DFT results

With r²SCAN+rVV10, we obtain for a surface Ru atom (bonded to 9 Ru, and to F of the adsorbate; 1.2 Å below the adsorbate-free surface's top heavy atom) beside reacted NF3 (split into FN (on Ru) and 2 × F (on Ru)) on Ru(0001) slab with an ordered (2×2) overlayer of O adatoms in threefold hcp positions (¼ monolayer) (surface coverage 0.99 nm⁻²) (remark: other products may be lower) a shortest bond length Ru-Ru of 2.56 Å, a longest bond length Ru-Ru of 2.73 Å and a bond length Ru-F (to the adsorbate) of 1.91 Å.